First-principles data

formula	symmetry	case	theory	remark	result
wurtzite aluminum nitride	P63mc	Se_N defect, net magnetization 0 μB (q = +1), 1 μB (q = 0)	r²SCAN + one-dimensional multiphonon theory with HSE06 coupling	from an extrapolated curve; such values missed their lab check badly, and real capture can be far faster	electron-capture cross section of the +1 charge state at 300 K, direct multiphonon process 6.2e-15 cm²
InGaZnO4	P2/m	Li on Zn's site next to N on O's site, with its cations ordered, on the O site with 2 Ga + 2 Zn neighbours at a mean 2.03 Å, net spin 1 μB at charge -1 and 0 μB at charge -2	HISS + one-dimensional multiphonon theory with HSE06 coupling	the pair isn't bound at some charges; other routes probably dominate; depends on where the coupling is taken; such values missed their lab check badly, and real capture can be far faster	σ_p(T = 300 K) for direct multiphonon capture of a hole at a defect of charge -2 2.2e-22 cm²
wurtzite GaN	P63mc	Ca on Ga's site next to a vacancy of Ga, net spin 2 μB at charge +2 and 1 μB at charge +1	HSE06 + one-dimensional multiphonon theory	the same atoms are lower as another defect; such values missed their lab check badly, and real capture can be far faster	σ_p(T = 300 K) for direct multiphonon capture of a hole at a defect of charge +1 1.6e-17 cm²; σ_p(T = 150 K) for direct multiphonon capture of a hole at a defect of charge +1 3.1e-18 cm²; σ_p(T = 450 K) for direct multiphonon capture of a hole at a defect of charge +1 3.3e-17 cm²; hole capture coefficient C_p at 300 K by direct multiphonon capture, initial charge state +1 1.6e-10 cm³/s; activation energy of the hole capture cross section near 300 K for charge state +1 0.05 eV
baddeleyite-type hafnium oxide	-	C_O–La_Hf complex, O site with 4 Hf ligands, mean bond length 2.20 Å, net spin moment 1 μB when the charge is 0 and 0 μB when it is -1	HISS + one-dimensional multiphonon theory with HSE06 coupling	such values missed their lab check badly, and real capture can be far faster	electron-capture cross section of the 0 charge state at 300 K, direct multiphonon process 4.9e-20 cm²
beta-silicon nitride	-	Mg_Si–Si_N complex, N site with 3 Si ligands, mean bond length 1.73 Å, net spin moment 0 μB when the charge is +1 and 1 μB when it is 0	HISS + one-dimensional multiphonon theory with HSE06 coupling	from an extrapolated curve; other routes probably dominate; such values missed their lab check badly, and real capture can be far faster	electron-capture cross section of the +1 charge state at 300 K, direct multiphonon process 2.1e-22 cm²
diamond cubic Si	Fd-3m	interstitial C next to interstitial F, net spin 1 μB at charge 0 and 0 μB at charge -1	HISS + one-dimensional multiphonon theory with HSE06 coupling	other routes probably dominate; such values missed their lab check badly, and real capture can be far faster	electron-capture cross section of the 0 charge state at 300 K, direct multiphonon process 2.5e-16 cm²
hexagonal germanium dioxide	-	N_O defect, net magnetization 2 μB (q = +1), 1 μB (q = 0)	r²SCAN + one-dimensional multiphonon theory with HSE06 coupling	the same atoms are lower as another defect; from an extrapolated curve; other routes probably dominate; depends on where the coupling is taken; such values missed their lab check badly, and real capture can be far faster	electron-capture cross section of the +1 charge state at 300 K, direct multiphonon process 6e-20 cm²
alpha-quartz SiO2	P3221	C on O's site next to interstitial Cu, net spin 1 μB at charge 0 and 0 μB at charge -1, in a metastable form at charge -1	HISS + one-dimensional multiphonon theory with HSE06 coupling	depends on where the coupling is taken; such values missed their lab check badly, and real capture can be far faster	electron-capture cross section of the 0 charge state at 300 K, direct multiphonon process 1.7e-19 cm²